Computed values

1. pristine TiN(100) against an amorphous SiO$_2$ surface carrying 4.1 OH groups per nm², initial uptake of bis(tert-butylimido)bis(dimethylamido)molybdenum after the inhibitor butanethiol (100 Pa; a full layer wherever it stays), partial pressure of the precursor: 10 Pa: transition-state theory on optB88-vdW//r²SCAN+rVV10 (no better than guessing on published processes) (remark: r2SCAN+rVV10 missed its lab check on sticking probabilities; first steps on ideal surfaces, not a film's selectivity; one patch of a glass that a learned potential made; the slab has a lower form; this approach missed its lab check on selectivity; uptake on SiO2 may be too high; uptake on TiN(100) is rough) log10 of the uptake rate on TiN(100) over that on SiO$_2$ at 150 °C -74.7, log10 of the uptake rate on TiN(100) over that on SiO$_2$ at 250 °C -62.5, log10 of the uptake rate on TiN(100) over that on SiO$_2$ at 350 °C -54.3